Formula & Space group & System & Theory & Remark & Result \\
\hline
alpha-CaF₂ & - & Na atom occupying a Ca lattice site (Na_Ca), charge -1, atom: F with 3 Ca at 2.30 Å and 1 Na at 2.43 Å, 2.4 Å from the defect & HSE06 ΔSCF on r2SCAN geometries & such values missed their lab check, which had only other elements & change in fluorine 1s binding energy from its perfect-crystal value -0.92 eV \\
CHCHCHCHCCH* decomposition to CHCHCH* + CHCCH* on an Si-terminated PtSi(011) slab with axes labelled so that b < a < c & - & - & rev-vdW-DF2 & - & length of the breaking C-C bond at the TS 2.21 Å; modulus of the imaginary harmonic frequency of the transition structure on a rigid slab 356 cm-1; net Bader charge of the adsorbate at the transition state -1.86 e; ZPE(TS) − ZPE(reactant state) -0.09 eV \\
gaseous Rh(CH2CHCH2)3 & - & 10 Pa in 100 Pa of N2 & unimolecular rate theory on ωB97M(2)//PBE0-D3(BJ) & the same calculation in ωB97M-V missed its lab check on main-group rates; faster routes may be missing & base-10 logarithm of the total one-step unimolecular dissociation rate in s⁻¹ at 100 °C -14.7; base-10 logarithm of the total one-step unimolecular dissociation rate in s⁻¹ at 200 °C -7.4; base-10 logarithm of the total one-step unimolecular dissociation rate in s⁻¹ at 300 °C -2.7; base-10 logarithm of the total one-step unimolecular dissociation rate in s⁻¹ at 400 °C 0.6; temperature where the summed rate of all one-step unimolecular decomposition channels equals 0.01 s⁻¹ 320 °C \\
oxygen vacancy in amorphous indium–gallium oxide (In:Ga atomic ratio 1:5) & - & realization no. 2 of the 180-atom cell & DD-PBE0 + transition-state theory with r2SCAN prefactors & a learned potential made the glass; not checked against measurements & log₁₀ D_eff (cm² s⁻¹) at 100 °C, accounting for trapping in charge state 0, with the Fermi level at the conduction-band minimum -36.7; log₁₀ D_eff (cm² s⁻¹) at 200 °C, accounting for trapping in charge state 0, with the Fermi level at the conduction-band minimum -29.3; log₁₀ D_eff (cm² s⁻¹) at 300 °C, accounting for trapping in charge state 0, with the Fermi level at the conduction-band minimum -24.5; log₁₀ D_eff (cm² s⁻¹) at 400 °C, accounting for trapping in charge state 0, with the Fermi level at the conduction-band minimum -21.1 \\
isolated neutral H–Co atom pair & - & ΔE = E_pair − ΣE_atom, lowest electronic state identified & scalar-relativistic MP2 & not checked against measurements & E_int at R = 0.25 Å 395.1 eV; E_int at R = 0.3 Å 256.8 eV; E_int at R = 0.35 Å 171.5 eV; E_int at R = 0.4 Å 117.3 eV; E_int at R = 0.45 Å 82.15 eV; E_int at R = 0.5 Å 58.66 eV \\
MgSiO₃ glass & - & reaction Si-O + HF → Si-F + H-O of one molecule with one Si-O bond, at one 1.59 Å bond picked for a low transition state, with the attacked Si bonded to 4 O, and the leaving O to 1 Si and 2 Mg at angles of 90° and 135° to the bond, with the molecule beside it, before it reacts & r2SCAN+rVV10 & a learned potential made the glass; other bonds change too & interatomic distance from the attacked Si center to the leaving-group O 1.63 Å; Si(attacked)–F(molecule) distance 3.19 Å; F(molecule)–H(transferred) distance 1.08 Å; distance between the leaving O and the transferred H 1.36 Å \\
Zn at the Σ5 CSL twist boundary on the (001) plane of fcc Cu & - & solute coverage 1.56 atoms/nm² & RPBE & the same calculation in r2SCAN missed its lab check & segregation energy at the most stable site, relative to the most stable site in bulk Cu (negative = bound) -0.11 eV \\
orthorhombic SrCdGe & Pnma & DFT-r2SCAN optimised structure, b0 < a0 < c0 & PBEsol + Boltzmann transport with a constant mean free path & the same calculation in r2SCAN missed its lab check; the mean Hall coefficient's sign depends on the scattering that is assumed & ordinary RH at 295 K (H ∥ a, low-field limit, negative if electron-like) -10.5 ×10⁻¹⁰ m³/C; initial slope dρ_H/dB of the ordinary Hall resistivity for B ∥ b at 295 K (negative if electron-like) -17.0 ×10⁻¹⁰ m³/C; normal Hall coefficient at 295 K in a weak magnetic field parallel to c (negative for n-type conduction) -2.82 ×10⁻¹⁰ m³/C; orientationally averaged weak-field ordinary Hall coefficient at 295 K -10.1 ×10⁻¹⁰ m³/C \\